Q: What does HSE06-D3(BJ) give for the band of the Si-O stretch of OH bonded to Hf and Si (one mode per cell) at the reacting site before the step (O)2HfCl2* + H2O → (O)2HfCl(OH)* + HCl (earlier: HfCl4 binds at O-H and loses Cl as HCl, then the grafted group loses Cl as HCl to another O-H) on amorphous SiO2 with 4.1 OH per nm² (1.5 nm² cell) (remark: one small patch, and a learned potential made the glass)?
A: The mean length of the bonds involved in the stretch is 1.675 angstrom.

Task: estimate the harmonic transition-state theory on RPBE//rev-vdW-DF2 result for Cl elimination from adsorbed SiH3Cl to adsorbed SiH3 on Si-terminated IrSi(011) (lattice axes b < a < c) carrying 5.1 F/nm² (cell cross-section 1.57 nm^2) (remark: it may split as it lands; the reactant is unbound in this method, so this means little).
Answer: log10 of the forward rate constant in s⁻¹ at 200 °C -9.9, log10 of the forward rate constant in s⁻¹ at 300 °C -6.0 and log10 of the forward rate constant in s⁻¹ at 400 °C -3.3

Task: estimate the r2SCAN-D4//ωB97X-D3(BJ) result for the gas-phase reaction between SiH(CH3)3 and atomic F yielding SiH(CH2)(CH3)2 and HF by abstraction.
Answer: enthalpy of reaction at 298 K -150.2 kJ mol⁻¹

Q: What does r2SCAN give for La on Zr's site next to a vacancy of O in HfZrO4 in Pc (on the O site with 1 Hf + 2 Zr neighbours at a mean 2.11 Å, net spin 1 μB at charge -2 and 0 μB at charge -3) (remark: one charge is never the lowest (negative U))?
A: The generalised configuration coordinate offset ΔQ between the -2 and -3 charge states is 2.84 amu^½ Å and the largest shift in atomic position between the relaxed -2 and -3 charge states is 0.21 angstrom.

Q: What does r2SCAN give for an O atom (bonded to 1 In, 1 Ga and 1 Zn; 2.96 Å from the defect) at an O vacancy (charge 0; the missing O was bonded to 1 In and 2 Zn; nearest metals Zn at 1.8 Å, In at 1.8 Å, Zn at 1.8 Å, In at 3.4 Å and In at 3.4 Å) in amorphous In-Ga-Zn oxide (In:Ga:Zn = 1:3:2) (remark: not checked against measurements; a learned potential made the glass; with the core hole its sign may differ)?
A: The initial-state chemical shift of the O 1s binding energy from its mean in the defect-free film is -0.21 eV and the initial-state ΔBE(O 1s) vs. the same atom without the defect is 0.11 eV.

Q: What does r2SCAN give for an Ag-for-Mg substitution (AgMg) in magnesium monoxide (M_tot = 2 μ_B at q = +1, M_tot = 1 μ_B at q = 0)?
A: The generalised configuration coordinate offset ΔQ between the +1 and 0 charge states is 1.23 amu^½ Å and the largest shift in atomic position between the relaxed +1 and 0 charge states is 0.15 angstrom.

Task: estimate the r2SCAN result for an O monovacancy near the interface of ZnO(11-20) capped with amorphous Al2O3 (2.1 Å into the amorphous Al2O3 from interface 1, total charge +2, reaction: H in the O vacancy + H on a nearby anion → the vacancy + H2) (remark: one path at one site in one model; only one step of a longer route, starting from an intermediate; the reactants have a lower arrangement; not checked against measurements).
Answer: activation barrier in the forward direction 0.10 eV and ΔE = E_final − E_initial -0.30 eV

Q: What does HISS + transition-state theory with a kT/h prefactor give for an O vacancy near the interface of amorphous SiO2 on monolayer MoS2 (2.5 Å into the amorphous SiO2 from interface 1, total charge 0, reaction: Si-Si + NH3 → Si-NH2 + H-Si) (remark: one path at one site in one model; not checked against measurements)?
A: The log10 of the ZPE-corrected forward rate constant in s⁻¹ at 125 °C is -5.3, the log10 of the ZPE-corrected forward rate constant in s⁻¹ at 400 °C is 2.4, the zero-point-corrected log10 of the reverse reaction rate in s⁻¹ at 125 °C is -25.7 and the zero-point-corrected log10 of the reverse reaction rate in s⁻¹ at 400 °C is -9.7.

Q: What does r2SCAN+rVV10//rev-vdW-DF2 give for the formation of Al(CH3)2* and H* from AlH(CH3)2* on the Al/Ir-terminated IrAl(110) slab with PF3 preadsorbed at a surface density of 2.9 nm⁻² (cell cross-section 1.02 nm^2) (remark: the same calculation in rev-vdW-DF2 missed its lab check on clean surfaces' barriers; no saddle, as the path falls straight to the products)?
A: The top of the proposed energy profile, with the gas-phase reactant as the zero of energy is -2.96 eV.

Q: What does ωB97M-V/SMD//B3LYP-D4 give for Zr–O bond rupture upon HF2⁻ attack on the Zr-silicate model compound ZrF3-OSi(OH)3 in aqueous media (3 additional explicit water molecules, 1 M etchant, alternative to the lowest pathway found, incoming group binds to the metal first) (remark: this method missed its lab check; the metal has fewer neighbors than in many solids, so may react far more easily than its film; the metal may hold too few waters; ωB97M-V's barriers on metals are below measured ones; forms with a further bridge, which can be much lower, were left out)?
A: The ΔG‡(25 °C, largest rise from reactants or any earlier minimum) is 36.2 kJ mol⁻¹.

Task: estimate the r2SCAN result for an H atom (of a hydroxyl; nearest O at 0.988 and 1.76 Å; its O has Zn at 2.04 Å (which has 5 O), Zn at 2.10 Å (4 O), Zn at 2.15 Å (4 O), In at 2.63 Å (4 O)) at interstitial H (charge -1; as a hydroxyl; nearest metals Zn at 2.3 Å, Zn at 2.4 Å, Zn at 2.5 Å, Zn at 2.5 Å and Zn at 2.5 Å) in amorphous InZnO_x (In/Zn = 1/3) (remark: such values missed their lab check, which had only other elements; a learned potential made the glass; it may ionize in a larger cell; metals trap two of the electrons, and in HSE06 such forms are almost never as stable as charge +1).
Answer: NQCC C_Q for ²H 0.233 MHz and quadrupolar asymmetry parameter η_Q 0.03

Q: What does ωB97M-V//r2SCAN+rVV10 give for the reaction Ga* + 3 F* + H2O(g) → Ga vacancy + GaF2(OH)(g) + HF(g) at a top Ga atom (originally bonded to 5 F) on GaF3(01-12) at its fivefold site (2.01 nm^2 surface supercell) (remark: r2SCAN+rVV10 missed its lab check on which materials etch)?
A: The ΔE_rxn per atom removed (overall reaction) is 4.71 eV.

Q: What does r2SCAN molecular dynamics give for the recoil ejection of SiO from the surface of Si0.5Ge0.5(100)-(2 × 1) with singly H-capped dimer atoms and 3.3 × 10¹⁴ cm⁻² of added O (collective outward surface-normal recoil of 14.81 eV on SiO with its co-shared ligands, 3 Si-Ge and 1 O-Si substrate bonds, Si 3.54 Å below the highest atom, 1.22 nm² cell, 0 K, one trajectory)?
A: The magnetic moment summed over the atomic spheres of the SiO at 69.55 fs is 0.40 μB, the magnetic moment summed over the atomic spheres of the SiO at 80.13 fs is 0.36 μB, the magnetic moment summed over the atomic spheres of the SiO at 92.13 fs is 0.22 μB, the magnetic moment summed over the atomic spheres of the SiO at 104.11 fs is 0.26 μB, the magnetic moment summed over the atomic spheres of the SiO at 115.8 fs is 0.03 μB and the magnetic moment summed over the atomic spheres of the SiO at 127.72 fs is 0.01 μB.

Task: estimate the r2SCAN result for a K-for-Al substitution (KAl) in Ni2Al3 in P-3m1, #164 (most stable of the symmetry-inequivalent sites) (remark: not checked against measurements).
Answer: solution energy of K relative to bulk K and bulk Al 5.45 eV

Q: What does RPBE give for Cl diffusion along the Σ5 (001) twist GB in fcc Rh (remark: the same calculation in r2SCAN missed its lab check)?
A: The diffusion activation energy along [310], including any defect formation is 1.63 eV and the diffusion activation energy along [-130], including any defect formation is 1.65 eV.

Task: estimate the LAK on r2SCAN geometries result for cubic SrTiO3 (Pm-3m) with Y at 6.25% of the Sr positions and a dopant density of 1.0 × 10²¹ /cm³ (periodic charge-neutral doping, pristine r2SCAN lattice constants, SOC not included) (remark: the same calculation in HSE06 missed its lab check; forms that distort the whole host were lower).
Answer: m*_opt (undoped host, rigid bands, same electron concentration) 0.769 m₀ and unscreened plasmon energy of the undoped host at matched electron density in the rigid-band approximation (RBA) 1.37 eV

Q: What does r2SCAN give for a Si-for-B substitution neighboring H in an interstitial position (Si_B–H_i) in c-boron monoarsenide (trigonal C_3v center, charge q = 0)?
A: The d(H–Si) at the defect (64-atom host supercell, 1 k-point) is 1.522 angstrom and the total spin moment m_spin is 0 μB.

Q: What does RPBE//rev-vdW-DF2 give for the NiSi(010) surface step SiClN(CH3)2(ad) → SiN(CH3)2(ad) + Cl(ad) (Ni/Si-terminated, cell edges b < a < c)?
A: The energy barrier for the surface reaction from the adsorbed initial state is 0.79 eV.

Q: What does harmonic transition-state theory on rev-vdW-DF2 give for bond cleavage in adsorbed SiHI3 yielding SiI3* + H* on the Mo/Si termination of tetragonal MoSi2(110) (remark: this method missed its lab check on barriers; it probably has a faster way to split)?
A: The log10 of the forward rate constant in s⁻¹ at 200 °C is 8.0, the log10 of the forward rate constant in s⁻¹ at 300 °C is 8.9, the log10 of the forward rate constant in s⁻¹ at 400 °C is 9.6, the log10 k_b (s⁻¹ per site, unit coverages) at 300 °C is 6.7 and the log10 of the reactive sticking coefficient at 300 °C is 0.0.

Task: estimate the r2SCAN result for a Zn atom (bonded to 4 O; 3.25 Å from the defect) at an O vacancy (charge 0; the missing O was bonded to 3 Ga; nearest metals Ga at 1.4 Å, Ga at 1.9 Å, Ga at 2.7 Å, Zn at 3.2 Å and Ga at 3.5 Å) in amorphous GaZnO_x (Ga/Zn = 2/1) (remark: such values missed their lab check; a learned potential made the glass).
Answer: C_Q(⁶⁷Zn) 12.8 MHz and quadrupolar asymmetry parameter η_Q 0.56

Q: What does RPBE//r2SCAN+rVV10 give for a neutral Ga atom on Ge's site in chlorine-terminated Ge(110) surface (periodic surface cell, 1.36 nm²) (remark: r2SCAN+rVV10 missed its lab check; includes the strain of a crowded layer)?
A: The energy change on moving the atom from the sixth layer to the top layer is -0.15 eV, the segregation energy from the 6th to the 2nd atomic layer, negative if favorable is -0.06 eV, the E(layer 3) − E(layer 6) is -0.08 eV, the ΔE(6→4), negative when favorable is -0.10 eV and the E_seg, sixth layer → top layer, with the top-site Cl released as ½ Cl2 gas (negative = favourable) is 0.53 eV.

Q: What does r2SCAN ΔSCF on r2SCAN+rVV10 geometries give for a surface O atom (bonded to 2 Zr, and to Hf of the adsorbate; 0.7 Å below the adsorbate-free surface's top heavy atom) beside the adsorbed product of the step O-Hf(NEtMe)3* + H2O → O-Hf(NEtMe)2(OH)* + HNEtMe (earlier: Hf(NEtMe)4 binds at O-H and loses NEtMe as HNEtMe) on hydroxylated monoclinic ZrO2(001), with 7.5 bridging OH per nm² (coverage 0.93 per nm²) (remark: its lab check passed, but had no case like this; the product may have lower forms)?
A: The binding energy E_b of the oxygen 1s level with respect to the vacuum level of the surface without adsorbates (calibrated to one measured line) is 534.59 eV, the O 1s binding energy shift relative to the substrate peak is -0.43 eV, the O 1s core-level shift excluding final-state screening, relative to the same line of the substrate is -0.52 eV and the O 1s XPS shift due to final-state effects, measured from the substrate's own peak is 0.09 eV.

Task: estimate the HSE06 on r2SCAN geometries result for an O atom (bonded to 3 Ga; 3.12 Å from the defect) at interstitial H (charge +1; as a hydroxyl; nearest metals Ga at 2.3 Å, Ga at 2.4 Å, Ga at 2.7 Å, Ga at 2.9 Å and Ga at 3.0 Å) in amorphous GaZnO_x (Ga/Zn = 5/1) (remark: such values missed their lab check; a learned potential made the glass).
Answer: ¹⁷O C_Q 4.90 MHz

Q: What does HSE06 give for substitutional Ag neighboring H in an interstitial position (Ag_Si–H_i) in elemental silicon (charge 0, spin 1, about C3v symmetry, nucleus: Si with 3 Si at 2.32 to 2.33 Å and 1 Ag at 2.44 Å, with the most spin, mean of 3 alike) (remark: not fully relaxed; the isotropic part lacks core polarization)?
A: The smallest-magnitude principal value of the ²⁹Si hyperfine tensor is -25.0 MHz, the middle principal silicon-29 HFC value by magnitude is -25.4 MHz and the ²⁹Si A-tensor eigenvalue of greatest magnitude is -82.1 MHz.

Task: estimate the r2SCAN ΔSCF on r2SCAN+rVV10 geometries result for an O atom (bonded to C, and to Si of the surface) of intact adsorbed acetylacetone (enol) on bare 4H-SiC(11-20) (coverage 0.93 per nm²) (remark: at best metastable, as a reacted form is lower).
Answer: binding energy E_b of the oxygen 1s level with respect to the vacuum level of the surface without adsorbates (calibrated to one measured line) 536.50 eV

Q: What does HSE06 give for Ga on Al's site next to Zr on Al's site in alpha-Al2O3 in R-3c (charge 0, spin 1/2, about C1 symmetry, nucleus: Al with 6 O at 1.80 to 2.00 Å, 3.25 Å from the atom with the most spin) (remark: this charge is never the stable one; the isotropic part lacks core polarization)?
A: The smallest-magnitude principal value of the ²⁷Al hyperfine tensor is 13.6 MHz, the aluminum-27 A-tensor principal value ranked second by magnitude is 14.6 MHz and the ²⁷Al principal hyperfine constant A_ii (largest in magnitude) is 16.5 MHz.

Task: estimate the optB88-vdW on rev-vdW-DF2 geometries result for an ordered monolayer of the silanetriol C12H25F3O3Si (O-H* + R-Si(OH)3 → O-Si(OH)2R* + H2O, R = 12,12,12-trifluorododecyl) on β-Si3N4(0001) with surface densities of 6.0 nm⁻² for OH and 6.0 nm⁻² for NH (molecular coverage 2 nm⁻², 1 per periodic cell) (remark: not checked against measurements; the silanes aren't cross-linked; the uncoated surface has a lower, rebuilt form).
Answer: per-molecule reaction energy ΔE_r (from the uncoated surface and gaseous reactant, ΔE_r < 0 favorable) -2.06 eV

Q: What does r2SCAN give for Sb-site-doped AlSb (F-43m) with 5.4×10²⁰ Si atoms per cm³ (3.12% of that sublattice) (neutral dopants in a periodic supercell, lattice constants fixed at the undoped r2SCAN+rVV10 values, without SOC) (remark: not checked against measurements)?
A: The ratio of doped to pristine band group velocity at the Fermi level, with supercell folding corrected for is 0.99, the unfolded spectral weight at the Fermi level is 99 %, the Si-projected weight of the band at E_F is 2.4 % and the site-projected band weight at the Fermi surface (replaced atom, before doping) is 2.7 %.

Q: What does r2SCAN on r2SCAN+rVV10 geometries give for Sn_In-substituted γ-InSe (R3m) at an Sn fraction of 6.25% on the In site, 1.1×10²¹ cm⁻³ (bulk vdW solid, neutral dopant array, site coordinated by 3 Se plus 1 In in the upper half of the layer (z), undoped-host lattice parameters from r2SCAN+rVV10, site point group 3m, SOC off) (remark: not checked against measurements; another form is close in energy, and other methods may prefer it; its carriers are neither clearly free nor bound; the conduction band edge is ill-defined)?
A: The dopant-induced shift of the lowest CBM sublevel is -0.433 eV, the spectral weight (split conduction band edge, lowest level) is 48 %, the energy of the second-lowest split conduction-band-edge level in the doped crystal relative to the undoped edge is 0.185 eV and the spectral weight of the first excited sublevel of the split conduction band minimum (CBM) is 50 %.

Q: What does PBEsol on rescaled r2SCAN geometries give for a single C atom inserted into amorphous Ti35Si22N43 (one cell, highest-energy saddle of the lowest-barrier percolating path, nearby atoms: Si 1.79 Å, Si 1.94 Å, Ti 1.94 Å, ZPE omitted) (remark: not checked against measurements; for H in metallic glasses such barriers are mostly above the measured ones; a learned potential made the glass)?
A: The Q_perm per atom, from diamond is 2.02 eV.

Task: estimate the HSE06 (relaxed in HSE06) result for F interstitial in amorphous Ga-Zn-O (Ga:Zn = 1:2) (site where it relaxes to a fluoride ion in the -1 charge state, d(F–Zn) = 1.91, 2.11, 2.32 Å, E_F = E_C, μ_F = ½E(F2)) (remark: a learned potential made the glass; not checked against measurements; one site in one model).
Answer: E_form, charge state -1 -3.91 eV

Task: estimate the r2SCAN+rVV10 result for Y on the Hf sublattice paired with a missing O atom at the 180° ferroelectric domain wall on (110) in polar orthorhombic (Pca2₁) Hf0.5Zr0.5O2 (tetragonal pattern reversed, polar layers in register, cations ordered in planes alternating along c, charge +1, defect at (0, 0, 0) and (0.25, -0.25, 0.25) of the non-polar parent cell, 3-fold O site, one defect per 74 Å² of wall, wall moving with O crossing the cation plane) (remark: not checked against measurements; depends on the cell's width).
Answer: domain-wall motion barrier without the defect, for the same wall area 0.245 eV